DFT results

1. Mo((CH3)3CN)2(N(CH3)2)2 adsorbed on Mo(110) precovered with 4.6 H per nm², 1.75 nm² cell: optB88-vdW//rev-vdW-DF2 (remark: the same calculation in rev-vdW-DF2 missed its lab check on clean surfaces) Ead (negative = bound) -4.62 eV, E_ads − E_ads(clean surface), positive if weaker 0.07 eV
2. AsH3 adsorbed on clean Si(100)-(2×2), primitive cell, buckled dimers, intact molecule, surface coverage 0.85 nm^-2: HSE06-D3//r2SCAN+rVV10 (remark: the same calculation in r2SCAN+rVV10 missed its lab check; at best metastable, as a reacted form is lower in r2SCAN+rVV10) energy of adsorption, negative when adsorption is favorable -1.19 eV
3. acetic acid adsorbed on amorphous SiO2 with 4.1 Si-CH3 per nm², intact molecule, surface coverage 0.69 nm^-2: RPA@PBEsol//r2SCAN+rVV10 (remark: not checked against measurements; one small patch, and a learned potential made the glass; at best metastable, as a reacted form is lower in r2SCAN+rVV10) energy of adsorption, negative when adsorption is favorable -0.45 eV
4. PCl3 adsorbed on fluorinated monoclinic HfO2(-111), with 18.3 F per nm², coverage 0.76 per nm², intact: RPBE-D3//r2SCAN+rVV10 (remark: not checked against measurements; the surface is metastable, as it has a lower form) energy of adsorption, negative when adsorption is favorable -0.26 eV